{"compound": "monoclinic Cs2UO2Se2", "space_group": "No. 12", "method": "r2SCAN+rVV10", "electron effective mass m* [m₀]": 9.20}
{"compound": "trigonal KAgZrF6", "space_group": "No. 149", "method": "r2SCAN", "electron effective mass m* [m₀]": 0.76}
{"compound": "rhombohedral K4CaBr6", "space_group": "No. 167", "method": "r2SCAN+rVV10", "electron effective mass m* [m₀]": 0.39}
{"compound": "MgSnSe2", "space_group": "R-3m", "method": "r2SCAN", "electron effective mass m* [m₀]": 0.30}
{"compound": "monoclinic C15H19NO4S", "space_group": "No. 4", "method": "r2SCAN+rVV10", "electron effective mass m* [m₀]": 10.00}
{"compound": "orthorhombic Cs2CoVSe4", "space_group": "No. 70", "method": "r2SCAN+rVV10", "electron effective mass m* [m₀]": 7.70}
{"compound": "monoclinic Cs3PrAc2Te6", "space_group": "No. 12", "method": "r2SCAN+rVV10", "electron effective mass m* [m₀]": 0.50}
{"compound": "monoclinic BaCrTeO6", "space_group": "No. 5", "method": "r2SCAN", "electron effective mass m* [m₀]": 20.00}